Calculated properties

DD-RSH-CAM predicts that a Te-for-As substitution (Te_As) in cubic InAl3As4 in P-43m (an ordered alloy) has a shortest Te–Al bond length, q = -1 of 2.66 Å and an off-centre displacement of the Te atom at charge -1 of 0.33 Å.

LAK on r2SCAN geometries gives an In atom (bonded to 6 O; 3.62 Å from the defect) at interstitial H (charge +1; as a hydroxyl; nearest metals Zn at 2.4 Å, In at 2.7 Å, In at 2.8 Å, In at 3.0 Å and In at 3.5 Å) in amorphous InZnO_x (In/Zn = 5/1) (remark: such values missed their lab check, which had only other elements; a learned potential made the glass; the sign means little, as η is near 1) a ¹¹⁵In nuclear quadrupole coupling constant (C_Q) of -95 MHz.